{"compound": "Ga9Cu2Y3", "space_group": "C2/m, no. 12", "system": "Al_Ga defect (6-fold site), 1 in 18", "method": "SevenNet-0 (machine-learned potential)", "ΔE_sub [eV]": -0.04}
{"compound": "Pt8Ca3Sr", "space_group": "Cm, no. 8", "system": "La_Ca defect (next to 1 Ca, 12 Pt and 3 Sr), 1 in 9", "method": "r²SCAN+SOC", "remark": "doubtful: it includes the strain energy of another functional's geometry", "ΔE_sub [eV]": -0.49}
{"compound": "CuYSrSe3", "space_group": "Cmcm, no. 63", "system": "Zn_Cu defect, 1 in 6", "method": "MACE-MPA-0 (machine-learned potential)", "ΔE_sub [eV]": 0.22}
{"compound": "rhombohedral ZnAlPS", "space_group": "R3m, rhombohedral", "system": "B on the Zn site, 1 of 16 replaced", "method": "PET-OMat-S (machine-learned potential)", "ΔE_sub [eV]": 2.54}